r2SCAN meta-GGA predicts that the (010) surface of MgHgZnTe3 in Cm (4.5 Å film) has a surface energy γ of 0.2 J m⁻². r2SCAN meta-GGA gives a neutral Te vacancy (site 2 of 2) in Ge4SeTe3 in Pm (32-atom cell, from the pure elements) a formation energy of 2.1 eV. HSE06 hybrid DFT predicts that a (11-20)-oriented Nb2TiN3 surface in P-6m2 (8.7 Å film) (remark: doubtful: it includes the strain energy of another functional's geometry) has a surface energy γ of 2.9 J m⁻². r²SCAN+rVV10 gives Sn substituting for Ti in MnTiVSe4 in P1 (1 in 4) a net spin magnetisation per cell of 0.000 Bohr magnetons and a largest on-site spin moment of 4.436 Bohr magnetons.